First-principles data

## CaCN2 (R-3m)
DFT-HSE06 results
theoretical VBM–CBM gap: 4.83 eV

## ScIn3GaN5 (R3m), -2.25% biaxial strain in the (0001) plane
DFT-HSE06 results
theoretical VBM–CBM gap: 1.48 eV

## TbSCl (P4/nmm, #129)
DFT-r2SCAN results
theoretical VBM–CBM gap: 0.00 eV

## InGa5PAs5 (Pmm2, #25)
r²SCAN50 results
theoretical VBM–CBM gap: 3.55 eV

## ScBiSe (P4/nmm)
N12 results
theoretical VBM–CBM gap: 0.00 eV

## o-hafnium oxide (Pca21, #29)
evGW0@r²SCAN results
theoretical VBM–CBM gap: 6.38 eV
experiment: HfO2 (phase not stated): band gap 5.68 eV (approximate value)

## rutile-type zirconia (P42/mnm, #136), +2% (001) biaxial strain
DFT-PBEsol results
theoretical VBM–CBM gap: 3.50 eV
experiment: ZrO2 (phase not stated): band gap 5.8 eV (gate oxide)

## Rb2MnCl5Br (I4mm, #107)
DFT-PBEsol results
theoretical VBM–CBM gap: 0.96 eV

## MgZnCd2Te4 (Cm, #8), +1.5% (010) biaxial strain
DFT-PBEsol results
theoretical VBM–CBM gap: 0.90 eV

## Ba2ZnSeO6 (Fm-3m, #225), +2.4% (001) biaxial strain
vdW-DF3-opt1 results
theoretical VBM–CBM gap: 0.00 eV

## Rb2AgInCl6 double perovskite
DD-r²SCANH results
theoretical VBM–CBM gap: 3.93 eV

## Ba2Ga3Si (P-6m2)
DFT-HSE06 results
theoretical VBM–CBM gap: 0.00 eV

## Sr2ScSbO6 (I4/m, #87)
LDA (VWN) results
theoretical VBM–CBM gap: 3.72 eV

## W3MoSe8 (P-6m2, #187), +1.2% (0001) biaxial strain
r²SCAN+rVV10 results
theoretical VBM–CBM gap: 0.85 eV

## Fe2Ni2Ga (R-3m, #166)
HSE12s results
theoretical VBM–CBM gap: 0.00 eV

## InSb3STe5 (Cm, #8)
evGW@r²SCAN results
theoretical VBM–CBM gap: 0.57 eV

## NbVB8 (C2/m)
TPSS results
theoretical VBM–CBM gap: 0.00 eV

## Ga2Al4P3As3 (P3m1, #156)
DFT-HSE06 results
theoretical VBM–CBM gap: 1.95 eV

## InAl2P3 (Imm2, #44), +2.4% (001) biaxial strain
TASK results
theoretical VBM–CBM gap: 2.28 eV

## K5AuBr4 (C2/m, #12)
BLYP results
theoretical VBM–CBM gap: 3.54 eV

## CuSiSO2 (Pmc21), at 4 GPa
PBEsol+DMFT results
theoretical VBM–CBM gap: 0.00 eV

## Rb2NaInI2Cl2 (P2/m, #10)
evGW0@r²SCAN results
theoretical VBM–CBM gap: 5.41 eV

## MgHf2Ir3 (P4/mmm, #123)
DFT-HSE06 results
theoretical VBM–CBM gap: 0.00 eV

## Rb3Al2GaBi3H3 (R3, #146)
DSH results
theoretical VBM–CBM gap: 1.10 eV